A Si substitutional on Ga in IGZO [R3m] (ordered structure, +1 charge state) was studied in HSE06, where its d(Si–O) for the 3 closest O atoms equals 1.72 angstrom, its force constant k of the Si–O stretch (3 nearest O atoms) equals 11.3 eV/Å², its interatomic distance r(Si–O) to the 4th closest O atom equals 1.81 angstrom, its Si–O stretching force constant for the 4th nearest O atom equals 3.2 eV/Å², its interatomic distance r(Si–O) to the 5th closest O atom equals 1.83 angstrom and its Si–O stretching force constant for the 5th nearest O atom equals 2.6 eV/Å².
The reaction O-H* + TiCl4 → O-TiCl3* + HCl at a full inhibitor layer of bis(dimethylamino)dimethylsilane (bound by SiMe2(NMe2)2 + H* → SiC4H12N* + C2H7N; 2.1 per nm²) on OH-terminated amorphous SiO₂ (4.1 OH nm⁻²) (10 Pa gas pressure, 1.45 nm² cell) was studied in transition-state theory on HSE06-D3(BJ)//r²SCAN+rVV10 (remark: not checked against measurements; one patch of a glass that a learned potential made; the slab has a lower form; with estimated vibrations), where its base-10 logarithm of the per-site net rate in s⁻¹ at 150 °C, assuming no competing reactions equals 0.0, its base-10 logarithm of the per-site net rate in s⁻¹ at 250 °C, assuming no competing reactions equals -0.1 and its base-10 logarithm of the per-site net rate in s⁻¹ at 350 °C, assuming no competing reactions equals -0.1.
the gas-phase dissociative electron attachment e⁻ + ZrCpBr2 → ZrCpBr + Br⁻ was studied in B2GP-PLYP-D3(BJ)//ωB97X-D3(BJ) (remark: not checked against measurements), where its thermochemical threshold Eth(0 K) equals 1.31 eV.
the Si(OH)₃-OGe(OH)₃ + HF + H₃O⁺ reaction (aqueous, Si-O cleavage, SiGe oxide cluster model) (microsolvated by 3 additional H2O, c(preassociated etchant) = 1 mol/L, associative path) was studied in ωB97M-V/SMD//B3LYP-D4 (remark: this method missed its lab check; in ωB97M-V/SMD it lies below a neighboring minimum, so is no barrier from that side), where its Gibbs free energy of the second transition state (H transfer) relative to the separated reactants at 25 °C equals 24.7 kJ/mol.
the anatase polymorph of TiO₂ with 2 Al and 2 Ta incorporated substitutionally at Ti sites for every 8 formula units (relaxed to zero stress, lowest-energy configuration sampled, SG C222, axes as in ideal anatase, a ≤ b) was studied in LDA (remark: the same calculation in PBEsol on the r2SCAN+rVV10 structure missed its lab check), where its ε∞ along a equals 5.49, its ε^∞_bb equals 5.49 and its c-axis electronic dielectric constant equals 5.19.
Within r²SCAN+rVV10, PH2(tBu) adsorbed on hydroxylated α-Al2O3(0001), with 15.3 bridging OH per nm² (adsorbed as the whole molecule, 0.73 per square nanometre) is found to have a nearest nonbonded approach of adsorbate P to surface H of 2.63 angstrom.
the aqueous cleavage of the Si-O bond of Si(CH2NH2)(OH)2-OSiH3 (a cluster model of a low-k film or a silane's monolayer) by OH⁻ (3 additional explicit water molecules, 1 M etchant, associative mechanism) was studied in ωB97M-V/SMD//B3LYP-D4 (remark: this method missed its lab check), where its reactant-complex free energy at 25 °C, referenced to the free reactants equals -37.3 kJ/mol, its Gibbs free energy of the first transition state (Si-O bond formation and H transfer) relative to the separated reactants at 25 °C equals 22.7 kJ/mol, its free energy ΔG of the reaction intermediate referenced to infinitely separated reactants (adduct, 25 °C) equals -10.4 kJ/mol, its Gibbs energy at 25 °C of the second transition state, where the silicon–oxygen bond breaks, referenced to infinitely separated reactants equals 7.4 kJ/mol and its product-complex free energy at 25 °C, referenced to the free reactants equals -26.2 kJ/mol.
the gas-phase abstraction WH2Cp2 + H → WHCp2 + H2 was studied in r²SCAN-D4//ωB97X-D3(BJ) (remark: the same calculation in ωB97M-V missed its lab check on transition metals' reaction enthalpies; strong spin-orbit coupling is left out), where its ΔrH(298 K) equals -127.8 kJ/mol.
An ordered monolayer of the carboxylic acid C11H5F17O2 (R-COOH → RCOO* + H*, R = 1H,1H,2H,2H-perfluorodecyl, H* on a surface anion) on clean monoclinic HfO₂(001) (areal density 1.9 nm⁻², 1-molecule supercell) was studied in rev-vdW-DF2 (remark: this kind of calculation missed its lab check; such changes were mostly too negative; includes a rearrangement of the surface), where its WF shift vs. uncoated substrate (flat-band vacuum-level step) equals -0.26 eV.
Within rev-vdW-DF2, Al(C2H5)2Cl adsorbed on Al-terminated Al3Ti(110) (remark: this method missed its lab check; some starts fell apart, so it may be short-lived) is found to have an adsorption energy E_ads (negative = bound) of -1.27 eV and a formation energy taking Al(s), CH₄(g), HCl(g) and H₂(g) as the reference states of 0.46 eV.
Within rev-vdW-DF2, CH₃CH₂CH₂CH(ads) on CoSi(100) with Co/Si termination (remark: this method missed its lab check) is found to have a formation energy relative to CH₄(g) and H₂(g) of 2.35 eV.
Within ωB97M(2)//PBE0-D3(BJ), the gas-phase reaction ZrCl3(O2CH) → ZrHCl3 + CO2 (remark: not checked against measurements; the saddle lies below the separated products) is found to have a one-step enthalpic barrier at 298 K of 174.0 kJ/mol.